Computed values

Hf$_{2}$ZrIr$_{2}$CuAl$_{3}$ [Amm2] | r²SCAN | ε$_{2}$^inter(3 eV) 16 | ε$_{2}$^inter(5 eV) 10
Y2Ni4Al5 [Fmmm] | r²SCAN | ε$_{2}$^inter(3 eV) 15 | ε$_{2}$^inter(5 eV) 7.6